amorphous HfO2 with a surface OH density of 6.7 nm⁻², C atom (in a molecule with no bond to the surface; bonded to 3 H and C; one of 2 alike) of intact adsorbed Ru(EtCp)2, adsorbed at an areal density of 0.84/nm² | HSE06 ΔSCF on r2SCAN+rVV10 geometries (remark: its lab check passed, but had no case like this; one small patch, and a learned potential made the glass) | C 1s core-level binding energy (CLBE, from the surface's pre-adsorption vacuum level, aligned to one measured peak): 289.18 eV
unpassivated Si(111) surface in the 2×2 adatom–rest-atom structure, C atom (bonded to 2 O and C, and to Si of the surface) of intact adsorbed acetic acid, adsorbed at an areal density of 0.65/nm² | PBEsol ΔSCF on r2SCAN+rVV10 geometries (remark: the real surface's full reconstruction is left out; at best metastable, as a reacted form is lower; a bond of the surface opens) | C 1s core-level binding energy (CLBE, from the surface's pre-adsorption vacuum level, aligned to one measured peak): 291.97 eV